Calculated properties

At the HSE06 level, InNbO₃ in Fd3̄m shows a net magnetization of 0.00 μB per atom.

At the r²SCAN level, Vac_O⁰ in Ba₃La₂O₆ in P3̄m1 (at the O-rich extreme) shows an E_form of 6.07 eV.